crystal	system	method	remark	result
reaction Ru(OH)F4* + H* → RuF4* + H2O* on the Ru(0001) surface	-	rev-vdW-DF2	this method puts whole depositions too far uphill	ΔrE for separately adsorbed species 0.35 eV
bond scission of adsorbed NH2N that gives NH2* and N* on molybdenum (111)	-	rev-vdW-DF2	not checked against measurements	ΔrE for separately adsorbed species -2.02 eV
a-SiO2 with an OH site density of 4.1 sites/nm²	reaction O-H* + TaCl5 → O-TaCl4* + HCl, 1.45 nm² surface unit cell	r2SCAN+rVV10	not checked against measurements; one patch of a glass that a learned potential made; the slab has a lower form	energy change of reaction from isolated reactants to adsorbed products -1.14 eV; reaction energy to the fully separated products, referenced to the separated reactants -0.92 eV; E_des of the gaseous product 0.22 eV